First-principles data

Crystal; Space group; System; Method; Remark; Result
ReWSe₄; P3̄m1; -; rev-vdW-DF2; -; "cell length a 3.300 angstrom; length of lattice vector c 25.89 angstrom; crystal density 9.332 g/cm^3; average nearest-neighbor distance ⟨dNN⟩ 2.538 angstrom; shortest Se–X distance (X in the first shell) 2.519 angstrom; maximum first-shell bond length around selenium 2.551 angstrom"
LaGa2; P6/mmm; -3.6% biaxial strain in the (11-20) plane; DFT (PBEsol); without LO-TO splitting; maximum zone-center phonon frequency (no LO-TO splitting) 269 cm⁻¹